[GGA-PBEsol] Fe₃PtNi₄ (P4/mmm, tetragonal), under uniaxial strain of +1% in the [001] direction: magnetic moment = 1.4 μB/atom
[MACE-MPA-0+D3(BJ) (machine-learned potential)] HfNiGe (F-43m, cubic): lowest optical phonon at the zone centre (negative if imaginary) = 190.0 cm⁻¹
[DFT-LDA] VPtSe₄ (P2/m, monoclinic): density of states within about 0.2 eV of the Fermi level = 0.519 states/eV per atom, spin polarisation near the Fermi level = 62.05 %, largest spin moment on one atom = 1.175 μB
[rigid-ion Morse (force field)] Mg₃ZnO₄ (Imm2, orthorhombic): volume = 11 Å³/atom
[SevenNet-l3i5 (machine-learned potential)] CuAsTe (Pnma): volume = 26 Å³/atom
[SevenNet-l3i5 (machine-learned potential)] Nb₅C₂N₃ (R-3m, rhombohedral), biaxially strained by -1.2% in the (0001) plane: volume = 11 Å³/atom
[GGA-PBEsol] glaserite-type K₃NaSe₂O₈, under uniaxial strain of -1.5% in the [1-100] direction: electron effective mass = 0.55 m_e
[SCAN] BaYAgCuO₅ (P4mm, tetragonal), biaxially strained by -1% in the (001) plane: magnetic moment = 0.1 μB/atom